We ran DD-r2SCAN on Mo on Ga's site in β-Ga2O3 [C2/m] (on the Ga site with 4 O neighbours at a mean 1.84 Å, net spin 0 μB at charge +3 and 1 μB at charge +2, in a metastable form at charge +2) (remark: such values missed their lab check) and found that its emission linewidth at 0 K for electron capture by the +3 charge state is 0.54 eV.
When the Ga_Si-Au_Si associate in diamond cubic Si (charge -1, spin 1/2, about Cs symmetry, nucleus: Si with 4 Si at 2.35 to 2.37 Å, 2.36 Å from the atom with the most spin, mean of 2 alike) is calculated with HSE06 (remark: the isotropic part lacks core polarization), the smallest-magnitude principal value of the ²⁹Si hyperfine tensor is -12.8 MHz, the ²⁹Si principal hyperfine coupling constant (intermediate in magnitude) is -14.2 MHz and the ²⁹Si A-tensor eigenvalue of greatest magnitude is -25.0 MHz.
When the band of the bend of SiH bonded to two N and O (the higher in wavenumber of 2 such; one mode per cell) at the reacting site after the step Hf-O-H* + SiH(NMe2)3 → Hf-O-SiH(NMe2)2* + HNMe2 (earlier: HfCl4 binds at O-H and loses Cl as HCl, then H2O replaces the grafted group's Cl with OH, releasing HCl (three times)) on α-cristobalite SiO₂(101) slab bearing 4.9 single silanols (≡Si-OH) per square nanometer of surface (1.6 nm² per periodic cell) is calculated with PBEsol (remark: such values missed their lab check in r2SCAN+rVV10; the product may have lower forms), the band position (harmonic approximation) is 825 cm-1.
When an O atom (bonded to 2 Ga and 1 Zn at 1.83 to 1.96 Å) in amorphous oxide with a metal composition of In:Ga:Zn = 1:3:6 (defect-free quenched configuration #6) is calculated with HSE06 on r2SCAN geometries (remark: such values missed their lab check; a learned potential made the glass), the ¹⁷O NMR quadrupolar coupling parameter C_Q is 5.31 MHz.
When an H atom (neighbours In at 1.70 Å (which has 5 O); nearest O at 2.17 and 2.64 Å) at interstitial H (charge -1; as H on metal; nearest metals In at 1.7 Å, Ga at 2.5 Å, Ga at 3.1 Å, Ga at 3.1 Å and In at 3.2 Å) in amorphous In-Ga-Zn oxide (In:Ga:Zn = 1:2:1) is calculated with LAK on r2SCAN geometries (remark: such values missed their lab check, which had only other elements; a learned potential made the glass; usually not the lowest form at this charge), the ²H quadrupole coupling constant C_Q is 0.069 MHz and the asymmetry parameter η of the electric field gradient tensor is 0.09.
We ran G0W0@ωB97X-D3(BJ)//ωB97X-D3(BJ) on gaseous GeHMeCl (name: chlorohydrido(methyl)germanium) (remark: not checked against measurements) and found that its EB of occupied level 7 (numbered from the HOMO, degenerate levels grouped) is 12.7 eV, its EB of occupied level 8 (numbered from the HOMO, degenerate levels grouped) is 13.0 eV, its EB of occupied level 9 (numbered from the HOMO, degenerate levels grouped) is 14.9 eV, its EB of occupied level 10 (numbered from the HOMO, degenerate levels grouped) is 17.0 eV, its EB of occupied level 11 (numbered from the HOMO, degenerate levels grouped) is 17.7 eV and its EB of occupied level 12 (numbered from the HOMO, degenerate levels grouped) is 23.1 eV.
We ran HSE06 (relaxed in HSE06) on interstitial hydrogen in amorphous indium scandium oxide (In:Sc = 5:1) (n = 11 electron-trap sites, EF = E_CBM) (remark: a learned potential made the glass; not checked against measurements) and found that its proportion of sites with equilibrium charge state +1 is 100 %.
When cleavage of the Co(CO)(NO)–pyridine dative bond in gas-phase Co(CO)(NO)(py), giving Co(CO)(NO) + pyridine (py: pyridine) is calculated with ωB97M-V//ωB97X-D3(BJ) (remark: not checked against measurements; spin-contaminated), the bond dissociation energy (BDE) at 0 K is 1.27 eV.